DFT results

Calculations on the (110) surface of InSnI3 in C2/m (12.9 Å film) with SOGGA yield a computed band gap E_g of 1.8 eV. With HSE12s, we obtain for a (110) film of TiNb (about 10 Å thick, with Ga for the outermost Nb) a computed band gap E_g of 0.0 eV. Calculations on Cu₂Ni₅ in C2/m with BEEF-vdW yield a computed band gap E_g of 0.0 eV. Calculations on the (11-20) surface of SrZn2 in P63/mmc (8.7 Å film) with HSEsol yield a computed band gap E_g of 0.0 eV. With DFT (r2SCAN), we obtain for a (0001)-oriented film of Ba (ca. 14 Å thick, outermost barium exchanged for europium) a computed band gap E_g of 0.0 eV. With HSEsol, we obtain for the (101) surface of Y₅PdIn₄ in P4/mmm (13.8 Å thin film) a computed band gap E_g of 0.0 eV. With hybrid DFT (HSE06), we obtain for CsYTe₂ in Cmcm a computed band gap E_g of 2.1 eV. Calculations on Zr₆Sc₂Si in Immm with hybrid DFT (HSE06) yield a computed band gap E_g of 0.0 eV. With HISS, we obtain for Sc₂IrCoGa₄ in Amm2 a computed band gap E_g of 0.0 eV. With HSEsol, we obtain for the (010) surface of CdZnO2 in Pna21 (10.3 Å film) a computed band gap E_g of 2.0 eV. Calculations on a (0001)-oriented film of La₂Pd₆P (around 11 Å in thickness, indices relative to the ordered structure's axes) with hybrid DFT (HSE06) yield a computed band gap E_g of 0.0 eV. With hybrid DFT (HSE06), we obtain for the (100) surface of CaPd₂SiP in I4mm (4.1 Å thin film) a computed band gap E_g of 0.0 eV. With HSEsol, we obtain for the (100) surface of Co₂Pt in C2/m (15.4 Å thin film) a computed band gap E_g of 0.0 eV. Calculations on Sc₅AgSeS₇ in R3m with N12 yield a computed band gap E_g of 1.5 eV. Calculations on a (100) film of V3Mo (about 9 Å thick ({100} on the underlying cubic axes)) with hybrid DFT (HSE06) yield a computed band gap E_g of 0.0 eV. With hybrid DFT (HSE06), we obtain for orthorhombic LaTiO₃ in Pnma a computed band gap E_g of 0.0 eV. As measured, LaTiO3 (Pnma) has a band gap of 0.2 eV (orthorhombic perovskite, Mott gap).